Computed values

| compound | symmetry | functional | second-order elastic constant C44 [GPa] | ν (Hill average) | polycrystalline P-wave velocity [km s⁻¹] | transverse wave speed cT in a polycrystalline solid [km s⁻¹] | Debye temperature from elastic wave velocities [K] |
|---|---|---|---|---|---|---|---|
| IrCo₃Ni₃ | R3m | SevenNet-0 (machine-learned potential) | 61.91 | 0.366 | 5.600 | 2.574 | 380.0 |
| Ta₃W₂Mo₄ | P-3m1 | EAM (force field) | 104.3 | 0.309 | 5.178 | 2.720 | 356.4 |